Calculated properties

At the HSE06 level, lithium replacing zinc (LiZn) in W2Ir3Zn [P4/mmm] (1 of 4 replaced) shows a DOS within ~0.4 eV of EF of 0.378 states/eV per atom. According to HSE06, lithium replacing gold (LiAu) (6-fold site) in YPdAu4 [R3m] (1 of 16 replaced) has a DOS within ~0.4 eV of EF of 0.344 states/eV per atom. According to PBEsol, a neutral niobium monovacancy (v_Nb) (site 2 of 5) in Nb14VSn [P4/mmm] (supercell of 32 atoms) has a DOS within ~0.4 eV of EF of 1.082 states/eV per atom. According to PBEsol, LaPd4Ge2 [P4_2/mnm] has a DOS within ~0.4 eV of EF of 0.541 states/eV per atom. According to HISS, Y2Pd6P3 [P31m] has a DOS within ~0.4 eV of EF of 0.355 states/eV per atom. At the PBEsol level, mercury replacing indium (HgIn) in HfPdIn [P31m] (1 of 9 replaced) shows a DOS within ~0.4 eV of EF of 0.503 states/eV per atom. At the HSEsol level, arsenic replacing gallium (AsGa) in MnGaGe [P4/nmm] (1 of 8 replaced) shows a DOS within ~0.4 eV of EF of 0.325 states/eV per atom, a spin polarisation near the Fermi level of -29.67 %, a M_tot per cell of 24.49 μB and a largest local spin magnetic moment μ_spin of 3.370 μB. At the r2SCAN level, Sr4Mg2In6Al7Cd [C2] (closely spaced impurity pair) shows a DOS within ~0.4 eV of EF of 0.259 states/eV per atom.